Simulation summary

HSE06 on r²SCAN+rVV10 geometries predicts that a freestanding (100)-oriented ZrO2 thin film 6 cation layers thick, cut from the ferroelectric orthorhombic Pca2_1 phase (c as the polar axis, uptake of 1 H2O per surface in a 26 Å² cell) (remark: this method missed its lab check; sensitive to the arrangement of H; the k-mesh can miss a band edge) has a depth of the bulk valence band maximum below the average of the two surface vacuum levels of 7.94 eV.

one-shot HSE06 on r²SCAN+rVV10 orbitals and geometries predicts that a freestanding (011)-oriented HfO2 thin film 8 cation layers thick, cut from the ferroelectric orthorhombic Pca2_1 phase (polar axis ∥ c, 1×2 cell (74 Å²), F⁻ added on the (+) face and O→F substitution on the (−) face, 3 each per cell) (remark: not checked against measurements; it may have no barrier to the lower form; only metastable; the k-mesh can miss a band edge) has an ionization energy (IE) of the surface toward which the polarization points of 8.12 eV, an ionisation potential at the negatively polarised face of 7.50 eV, an electron affinity of the positive polar surface of 2.80 eV, an E_vac − E_CBM at the negative polar face of 2.19 eV and a theoretical band gap E_g (counting any surface states) of 5.32 eV.